rev-vdW-DF2//r2SCAN+rVV10 predicts that the reaction PhPO3H2 → C6H6O3P* + H* (by O-H scission; PhPO3H2 = phenylphosphonic acid) on Mo(110) (clean surface) (1.12 nm² supercell) (remark: r2SCAN+rVV10 missed its lab check on barriers) has an activation barrier (from the adsorbed state) of 0.09 eV and a transition-state energy (relative to the separated reactants) of -3.71 eV.
r2SCAN+rVV10 predicts that one N2 molecule in amorphous Si2N2O (at one cell's lowest site, centred 2.62 Å from the nearest atom of the undisturbed glass, closest contact N to O 2.55 Å, at rest) (remark: a learned potential made the glass; for the intact gas, which may also react with the glass) has a Bader charge of the molecule of -0.03 e, a bond length in the molecule of 1.113 Å, a largest displacement of an atom of the glass of 0.12 Å and a strain energy of the glass of 0.07 eV.
B2GP-PLYP-D3(BJ)//ωB97X-D3(BJ) predicts that the reaction CFClBrI(g) + e⁻ → CFClI⁺(g) + Br(g) + 2e⁻ (remark: this method's mean absolute error is over its lab check's limit) has a thermochemical threshold energy at 0 K of 10.28 eV.
CCSD(T)//PBE0-D3(BJ) gives the gas-phase reaction Al(CH3CH(CH2)CH3)2(CH3O) → Al(CH3O) + CH3CH(CH3)CH2CH2CH(CH3)CH3 (remark: not checked against measurements) a reaction enthalpy at 298 K of 75.7 kJ/mol.
ωB97M-V with measured sublimation enthalpies predicts that the reaction RhCl(PF3)2(g) + 1/4 CH3OH(g) + 1/8 O2(g) → Rh(s) + 2 PF3(g) + 1/4 CO2(g) + HCl(g) (remark: this method missed its lab check) has a reaction enthalpy at 298 K of -1.11 eV.
r2SCAN+rVV10 gives a C atom (bonded to 3 C and Ru; one of 2 alike) of intact adsorbed tricarbonyl(2,3-dimethylbutadiene)ruthenium on Ru(0001), with a quarter layer of O in hcp hollows (2×2) (coverage 0.99 per nm²) (remark: at best metastable, as a reacted form is lower) a shortest bond length C-C of 1.43 Å, a longest bond length C-C of 1.50 Å, a bond length C-Ru of 2.22 Å and a height above the adsorbate-free surface's top heavy atom of 3.3 Å.
transition-state theory on rev-vdW-DF2//r2SCAN+rVV10 (no better than guessing on published processes) predicts that the initial uptake of Si2Cl6 after the inhibitor aniline (100 Pa; a layer with a one-molecule gap in each cell wherever it stays) on bare W(110) vs. amorphous Si3N4 (4.3 nm⁻² NH2, 4.3 nm⁻² NH) (precursor partial pressure 10 Pa) (remark: this method missed its lab check on sticking probabilities; first steps on ideal surfaces, not a film's selectivity; one patch of a glass that a learned potential made; the slab has a lower form; this approach missed its lab check on selectivity; uptake on W(110) may be too high) has a log10 of the uptake rate on W(110) over that on Si3N4 (250 °C) of 2.5, a log10 of the uptake rate on W(110) over that on Si3N4 (400 °C) of 3.4 and a log10 of the uptake rate on W(110) over that on Si3N4 (550 °C) of 3.9.
CCSD(T)//ωB97X-D3(BJ) gives gaseous AsH(OH) (name: hydrido(hydroxo)arsenic) (remark: not checked against measurements) a vertical ionization energy of 8.36 eV, an adiabatic ionization energy of 8.27 eV, a vertical electron affinity of 0.65 eV, an adiabatic electron affinity of 0.96 eV and an anion vertical detachment energy of 1.17 eV.
PBE0-D3(BJ)/SMD//B3LYP-D4 predicts that the aqueous cleavage of the Si-C bond of Si(OH)3-CH2NH2 (a cluster model of a low-k film, as made or after a plasma) by F⁻ (associative attack at 1 molar etchant, with 3 more water molecules included explicitly) (remark: this method missed its lab check) has a Gibbs energy of the reactant complex relative to the separated reactants (25 °C) of 6.6 kJ/mol, a Gibbs energy of the first transition state relative to the separated reactants (Si-F forms, 25 °C) of 68.6 kJ/mol, a Gibbs energy of the intermediate relative to the separated reactants (adduct, 25 °C) of 51.7 kJ/mol, a Gibbs energy of the second transition state relative to the separated reactants (Si-C breaks and H transfer, 25 °C) of 112.1 kJ/mol and a Gibbs energy of the product complex relative to the separated reactants (25 °C) of -83.9 kJ/mol.
r²SCAN predicts that an In atom (neighbours O at 2.13, 2.13, 2.20 and 2.30 Å; H at 1.72 Å; nearest metal Zn at 3.19 Å; 1.72 Å from the defect) at interstitial H (charge -1; as H on metal; nearest metals In at 1.7 Å, Zn at 3.0 Å, Ga at 3.2 Å, Zn at 3.4 Å and Zn at 3.5 Å) in amorphous InGaZnO4 (cooled at 270 K/ps) (remark: such values missed their lab check, which had only other elements; a learned potential made the glass; usually not the lowest form at this charge) has a quadrupole coupling C_Q of ¹¹⁵In of -353 MHz and a field-gradient asymmetry η of 0.83.
ωB97X-D3(BJ) predicts that the gas-phase abstraction Ru(C6H6)(chd) + OH → Ru(cyclo[CH2CHCHCHCHCH])(C6H6) + H2O (chd: 1,3-cyclohexadiene) has a C-H distance (reacting bond in the first reactant) of 1.10 Å, a C-H Mayer bond order (reacting bond in the first reactant) of 0.94, a Hirshfeld charge on the Ru in the first reactant of 0.32 e and a Hirshfeld charge on the C at the reaction site in the first reactant of -0.08 e.
HSE06-D3//r2SCAN+rVV10 gives Zr(NMe2)4 adsorbed on Si(100)-(2×1), with one H on each dimer atom (intact molecule, surface coverage 0.85 nm^-2) (remark: not checked against measurements) an adsorption energy (negative if bound) of -0.82 eV.
r2SCAN+rVV10 predicts that a proton bound to O at the 180° domain wall on (100) in tetragonal BaTiO3 (with a and b clamped to SrTiO3, charge +1, defect at (0, 0.5, 0.5) of the non-polar parent's cell, one defect per 65 Å² of wall) (remark: not checked against measurements; uncorrected for its images' field, which can attract the wall) has a binding energy to the wall (positive if they attract) of 0.012 eV and a size of its energy difference between the two domains of 0.000 eV.
GGA-PBEsol predicts that wurtzite-structure Al0.67Sc0.33N with 16.7% of its cation sites occupied by La ((0001)-oriented film at +3% biaxial strain, single Al24Sc16La8N48 special quasirandom structure, monodomain) (remark: not checked against measurements) has an elastic constant C11 of 189 GPa, an elastic constant C12 of 111 GPa, an elastic constant C13 of 108 GPa, an elastic constant C33 of 148 GPa and an elastic constant C44 of 83 GPa.
transition-state theory on r2SCAN+rVV10 predicts that the reaction [C2H3O2]* + WCl5 → Cl* + [C2H3O2]WCl4* at a full inhibitor layer of acetic acid (bound by AcOH + OH* → C2H3O2* + H2O; 5.4 per nm²), less one molecule per cell, on amorphous Al2O3 with 7.2 OH/nm² (supercell area 1.11 nm², p_gas = 10 Pa) (remark: not checked against measurements; from a constrained structure, not a true saddle; one patch of a glass that a learned potential made; the reference layer relaxed to a lower form; the slab has a lower form; with estimated vibrations) has a Arrhenius activation energy of the reaction from the adsorbed state (400 °C) of 1.88 eV, a log10 of the prefactor of the reaction from the adsorbed state in s⁻¹ (400 °C) of 13.2, a log10 of the rate constant of the reaction from the adsorbed state in s⁻¹ (400 °C) of -0.9, a log10 of the reverse rate constant in s⁻¹ (400 °C) of 7.8 and a log10 of the forward rate per site in s⁻¹, ignoring the reverse reaction (400 °C) of -4.0.
ωB97M-V//ωB97X-D3(BJ) predicts that gaseous BH2(OMe2) (name: (dimethyl ether)dihydridoboron) (remark: not checked against measurements) has an adiabatic ionization energy of 4.89 eV.
GGA-PBEsol gives amorphous solid W80P20 (quenched from the melt) (remark: a learned potential made the glass) a typical distance from P to the nearest P of 3.18 Å, a typical distance from P to the nearest W of 2.39 Å and a typical distance from W to the nearest W of 2.63 Å.
LAK predicts that cubic YSn3 (remark: not checked against measurements) has a product ρλ of resistivity and mean free path (constant mean free path) of 8.96 ×10⁻¹⁶ Ω m².
harmonic transition-state theory on r2SCAN+rVV10//rev-vdW-DF2 gives the reaction SiCH3* + H* → CH4* + Si* on Si-terminated TiSi(210) (axes b < c < a) (remark: the same calculation in rev-vdW-DF2 missed its lab check on barriers; a lower path, on which other bonds change too, may exist) a log10 of the forward rate constant in s⁻¹ (200 °C, per site at unit coverages) of -8.5, a log10 of the forward rate constant in s⁻¹ (300 °C, per site at unit coverages) of -4.5, a log10 of the forward rate constant in s⁻¹ (400 °C, per site at unit coverages) of -1.7 and a log10 of the backward rate constant in s⁻¹ (300 °C, per site at unit coverages) of -6.9.
HSE06 ΔSCF on r2SCAN+rVV10 geometries gives a C atom (in C7H6O; bonded to H, O and C, and to C of the surface) of reacted benzaldehyde (turned into C8H9O (with CH3 from the slab, on Si)) on amorphous SiO2 surface with Si-CH3 species at an areal density of 4.1 nm⁻² (surface concentration Γ = 0.69 nm⁻²) (remark: its lab check passed, but had no case like this; one small patch, and a learned potential made the glass; other products may be lower) a core-level C 1s binding energy (from the vacuum level of the adsorbate-free surface, calibrated to one measured line) of 291.23 eV.
rev-vdW-DF2 gives the band of the O-H stretch of weakly hydrogen-bonded OH bonded to three Mg (3 modes per cell) at the reacting site after the step O-H* + SiMe3(NMe2) → O-SiMe3* + HNMe2 on hydroxylated MgO(111), with 13.1 bridging OH per nm² (0.9 nm² cell) (remark: the product may have lower forms) a mean length of the stretching bonds of 0.962 Å.
PBE0-D3(BJ)//ωB97X-D3(BJ) gives the gas-phase dissociative ionization e⁻ + SiMe2(nPr) → SiMe(nPr) + CH3⁺ + 2 e⁻ (remark: not checked against measurements) a thermochemical threshold energy at 0 K of 12.80 eV.
r2SCAN+rVV10 gives the band of the antisymmetric Si-N stretch of NH bonded to two Si (one mode per cell) at the reacting site before the step N-H* + MoCl5 → N-MoCl4* + HCl on β-phase Si3N4 (0001) surface with areal densities of 6.0 NH2/nm² and 6.0 NH/nm² (cell area 1.5 nm²) (remark: such values missed their lab check in r2SCAN+rVV10; less sure, as it couples to atoms that were held) a harmonic wavenumber of 949 cm-1.
PBEsol on HSE06 geometries predicts that a Si dangling bond (backed by three O) with P in place of the Si (charge 0; 3.1 Å into the amorphous SiO2 from the interface; nearest its centre are P at 0.0 Å, O at 1.6 Å and O at 1.6 Å) in a stack of SiO2 on Si(001) (remark: atoms' shifts narrowly missed their lab check; one small model of the interface) has an initial-state O 1s binding-energy shift caused by the defect (mean over 2 atoms 1.6 Å from the defect's centre) of 0.32 eV, an initial-state O 1s binding-energy shift caused by the defect (one atom 1.7 Å from the defect's centre) of 0.22 eV, an initial-state Si 2p binding-energy shift caused by the defect (one atom 3.0 Å from the defect's centre) of 0.07 eV, an initial-state Si 2p binding-energy shift caused by the defect (one atom 3.1 Å from the defect's centre) of 0.15 eV, an initial-state Si 2p binding-energy shift caused by the defect (one atom 3.2 Å from the defect's centre) of 0.14 eV and an initial-state O 1s binding-energy shift caused by the defect (one atom 3.4 Å from the defect's centre) of 0.02 eV.
r2SCAN-D4//ωB97X-D3(BJ) gives the reactant complex of the gas-phase ligand exchange Nb((CH3)3CN)(N(CH3)2)3 + Al(CH3)3 → Nb((CH3)3CN)(N(CH3)2)2(CH3) + Al(N(CH3)2)(CH3)2 (singlet) (remark: not checked against measurements) an enthalpy at 298 K relative to the separated reactants of -100.7 kJ/mol.
rev-vdW-DF2 predicts that AlB2 [P6/mmm, #191] has a volume of 8.6 Å³/atom.
ωB97M-V/C-PCM//B3LYP-D4 predicts that the aqueous cleavage of the Ge-H bond of Ge(SiH3)F2-H (a cluster model of SiGe) by water (3 further explicit waters, in pure water, an alternative to the lowest path found, direct path with no adduct) (remark: this method missed its lab check; ωB97M-V's barriers for Ge and SiGe are far above those from measured etch rates) has a Gibbs energy barrier at 25 °C (largest rise from the reactants or any minimum reached first) of 124.5 kJ/mol.
r²SCAN gives Re2N [P63/mmc, #194] (geometry optimized at the r²SCAN level) a mean Fermi velocity of 6.55 ×10⁵ m/s.
HSE06-D3(BJ)//r2SCAN+rVV10 gives the reaction MoF5* + H2 → MoHF4* + HF on NH2/NH3-terminated AlN(0001) (75%/25% of top-layer Al sites) after N-H* + MoF6 → N-MoF5* + HF (1.00 nm² supercell) (remark: not checked against measurements; the polar slab has an unscreened field; the precursor's own reaction is doubtful; the reference surface relaxed to a lower form) a reaction energy (from the separated reactants to the separated products) of 0.66 eV.
PBEsol on rescaled r2SCAN geometries predicts that cleavage along the (110) plane of Al [Fm-3m, #225] (split where the atomic layer spacing is 1.41 Å) (remark: not checked against measurements) has a relaxed work of separation (both faces together, in the 1×1 cell) of 2.35 J/m², a rigid work of separation (both faces together, unrelaxed) of 2.38 J/m² and a peak traction (in rigid separation, estimated at r2SCAN's peak opening) of 12.5 GPa.
rev-vdW-DF2 predicts that a Mo monomer on bare RuAl(110) has a distance to the nearest Ru atom (at its lowest site) of 2.28 Å, a height above the clean surface's outermost atom (at its lowest site) of 1.63 Å, a Bader charge (at its lowest site) of -0.16 e and a magnitude of its Hirshfeld spin moment (at its lowest site) of 0.00 μB.
r2SCAN-D4//ωB97X-D3(BJ) predicts that the gas-phase dissociative electron attachment e⁻ + SnF4(PMe3) → SnF3(PMe3)⁻ (as loosely held pieces) + F (remark: not checked against measurements) has a thermochemical threshold energy at 0 K of 1.57 eV.